- ZrO$_{2}$ (polar orthorhombic Pca2₁) doped with Zn on 3.12% of the cation sublattice and charge-balanced by vacancies on 1.56% of O sites, (111) film at 0% biaxial strain, one quasi-random Zr31ZnO63 cell, uniform polarization reversal through the tetragonal structure: GGA-PBEsol (remark: the same calculation in r2SCAN+rVV10 missed its lab check; real films switch at far lower fields) forward intrinsic coercive field (maximum-slope estimate from the switching path) 8.4 MV/cm, theoretical intrinsic coercivity from the steepest slope of the polarization-reversal path, backward 6.8 MV/cm
- amorphous In-Ga-Zn-O (In:Ga:Zn = 2:3:1), O atom (bonded to 2 In and 1 Ga at 1.82 to 2.13 Å), defect-free, quenched sample 4: LAK on r2SCAN geometries (remark: such values missed their lab check; a learned potential made the glass) ¹⁷O quadrupole coupling constant (C_Q) 4.77 MHz
- CoCl2(10-14) with one added CoCl2 unit, reaction Co(THF)* + THF(g) → Co(THF)2* at the added Co atom (originally bonded to 4 Cl), 1.49 nm² cell: RPBE//r2SCAN+rVV10 (remark: not checked against measurements; its electronic state is in doubt) energy of reaction for ligand uptake -0.08 eV
- CH$_{3}$CCHC* → CH$_{2}$CCHC* + H* on Ir(100): optB88-vdW//rev-vdW-DF2 (remark: the same calculation in rev-vdW-DF2 missed its lab check) E$_{a}$ from the adsorbed reactant 0.83 eV
- hydroxyl-covered anatase TiO$_{2}$(001) with a terminal OH density of 4.7 × 10¹⁴ cm⁻², O atom (in C6H18N3O3Ti; bonded to 2 O) of the adsorbed product of the step O-Ti(NMe2)3* + O3 → O-Ti(NMe2)2(NMeCH2-OOOH)* (earlier: Ti(NMe2)4 binds at O-H and loses NMe2 as HNMe2), coverage 0.78 per nm²: HSE06 ΔSCF on r2SCAN+rVV10 geometries (remark: not checked against measurements; the real surface's full reconstruction is left out; the product may have lower forms; less sure, as electrons probably drifted into a level that the hole pulls down) O 1s chemical shift relative to O with 2 O neighbors in gas-phase O$_{3}$ -7.06 eV
- adsorbed Zr monomer at a type-B step (triangular microfacet) on Cu(111): GGA-PBEsol (remark: the adatom is metastable, as it's lower once it enters or rearranges the surface) step attachment energy at the ascending step edge, relative to the terrace (negative if bound to the step) -1.167 eV
- β-Si$_{3}$N$_{4}$(10$\bar{1}$0) slab, initially unpassivated, carrying adsorbed hydrogen at an areal density of 9.1 atoms/nm², removal of one surface atom as NH3(g), 1.32 nm² cell: HSE06//r2SCAN+rVV10 (remark: not checked against measurements; a rebuilt layer, which a real surface needn't reach; an upper bound) ΔE$_{removal}$ at the most favorable site found, with any ligands drawn from the surface 6.40 eV
- O in-diffusion at C49-TiSi$_{2}$(021) with Si termination, axes a < c < b, 1.2 O atoms/nm², from its most stable site on the surface to that up to 2.37 Å deep: rev-vdW-DF2 (remark: not checked against measurements; the real surface would probably be partly covered by its own adatoms; the saddle leads to a state with a displaced host atom) E$_{a}$ (overall, without ZPE) 2.68 eV, ZPE correction to E$_{a}$ -0.01 eV, ν$_{0}$(300 °C) 5.3e+12 s⁻¹